{"formula": "tetragonal MgHgS2", "sg": "P-4m2", "xc": "GGA-PBEsol", "computed band gap [eV]": 1.08}
{"formula": "cubic Ca3NAs", "xc": "GGA-PBE", "computed band gap [eV]": 0.72}
{"formula": "orthorhombic KScSn2O6", "sg": "Pmm2", "xc": "rSCAN", "computed band gap [eV]": 2.00}
{"formula": "Ti4CN3", "sg": "P4/mmm", "xc": "GGA-PBEsol", "computed band gap [eV]": 0.00}